Simulation summary

crystal  space group  case  theory  remark  result
Hf₃SiO₈  P2/m  -  B3LYP  -  calculated band gap 4.9 eV
TiHfN₂Cl₂  -  two-dimensional structure  DFT (PBE)  doubtful  ionization potential 7.0 eV
Nb₂VCN₂  P3m1  in the unit cell of VW₂CN₂  DFT (PBEsol)  -  mean distance to the nearest neighbour 2.125 Å; mean distance from the Nb site to its 6 nearest neighbours 2.178 Å
ZrCaC₄  P1̄  biaxial ε∥ = +3.6%, (001) plane  DFT (PBE)  -  density of states at the Fermi level 0.282 states/eV per atom; energy relative to the unstrained cell 13.21 meV/atom; mean in-plane stress, positive in tension 4.373 GPa
Ni₂PtMn  Pmmm  -  DFT-LDA  -  net magnetic moment 1.2 μB per atom
MoTaN  R3m  -  r2SCAN meta-GGA  doubtful: it includes the strain energy of another functional's geometry  formation energy -0.6 eV per atom
Re2TeMoO12  P4mm  -  DFT (PBEsol)  doubtful  density of states within about 0.4 eV of the Fermi level 0.127 states/eV per atom
SnCoAg₂  Pm  -  DFT (PBEsol)  -  density 9.968 g/cm³; mean distance to the nearest neighbour 2.643 Å; lattice constant a 4.928 Å; lattice constant b 4.577 Å; lattice constant c 5.810 Å; β of the conventional cell 90.48 °
lead zirconate titanate 50/50  P4mm  -  BLYP  doubtful: it relaxed to a cell whose proportions differ from the given one's by over 8%  formation energy -2.6 eV per atom
NiCdAg₃Se₄  P4̄3m  +1% uniaxial deformation along [001], cell otherwise fixed  PET-OMat-S (machine-learned potential)  -  energy relative to the unstrained cell 0.367 meV/atom; uniaxial stress, positive in tension 0.455 GPa
Ni₉Pt₂Fe  P4/mmm  biaxial ε∥ = +1%, (110) plane  DFT (PBEsol)  -  lattice constant a 3.571 Å; lattice constant c 10.78 Å; density 11.77 g/cm³; mean distance to the nearest neighbour 2.484 Å; shortest distance from Pt to its first shell of neighbours 2.504 Å; longest distance from Pt to its first shell of neighbours 2.587 Å
CuPt-ordered Ga₂AsSb  R3m  -  DFT (PBE)  -  lattice constant a 4.235 Å; lattice constant c 20.75 Å; density 5.195 g/cm³; mean distance to the nearest neighbour 2.542 Å
PdMg  P4/mmm  -  DFT (PBEsol)  -  elastic constant C13 100.9 GPa; elastic constant C33 118.2 GPa; elastic constant C44 70.49 GPa; Poisson's ratio (Hill average) 0.343; longitudinal speed of sound in a polycrystal 4.744 km/s; transverse speed of sound in a polycrystal 2.321 km/s
Zn₄TeSSe₂  P3m1  biaxial ε∥ = +2%, (0001) plane  optB88-vdW  -  calculated band gap 0.4 eV
TiNiKO₄  Pnma  -  PBE+U  -  largest spin moment on one atom 1.270 μB
ZrTiN2  P4/mmm  -  r2SCAN meta-GGA  -  density of states within about 0.2 eV of the Fermi level 0.413 states/eV per atom; mean Fermi velocity 7.405 10⁵ m/s; energy relative to the P-6m2 structure -67.96 meV/atom